According to GGA-PBE, a Be-for-Al substitution (BeAl) (site 2 of 5) in trigonal ordered AlP<sub>0.5</sub>As<sub>0.5</sub> (P-3m1) (1/24 substitution) has a substitution energy of 1.21 eV.
According to GGA-PBEsol, Cd substituting for Ag in CaAgP (P-62m) (1 in 9) has a substitution energy of 0.87 eV.